First-principles data

[r²SCAN] La₂NiN₃ (space group No. 71): total magnetic moment per atom = 0.17 μB/atom
[r²SCAN] TiCoGe₂ (space group No. 55): total magnetic moment per atom = 0.00 μB/atom
[r²SCAN] TiV₄Mn₅ (space group No. 123): total magnetic moment per atom = 0.15 μB/atom
[r²SCAN] Hf₆FePt₂ (space group No. 38): total magnetic moment per atom = 0.00 μB/atom
[r²SCAN] FeRh₂Al₃ (space group No. 123): total magnetic moment per atom = 0.00 μB/atom
[r²SCAN] CdPaPuO₆ (space group No. 102): total magnetic moment per atom = 0.00 μB/atom
[r²SCAN+rVV10] Fr₂NaYbI₆ (space group No. 225): total magnetic moment per atom = 0.00 μB/atom
[r²SCAN] HgCrIO₆ (space group No. 149): total magnetic moment per atom = 0.00 μB/atom
[r²SCAN] Ni₁₄GaAs (space group No. 123): total magnetic moment per atom = 0.50 μB/atom
[r²SCAN+U] FrPuF₆ (space group No. 148): total magnetic moment per atom = 0.38 μB/atom
[r²SCAN] Ag₆SeF₁₂ (space group No. 148): total magnetic moment per atom = 0.11 μB/atom
[r²SCAN+U] Tl₂FeCrF₆ (space group No. 139): total magnetic moment per atom = 0.00 μB/atom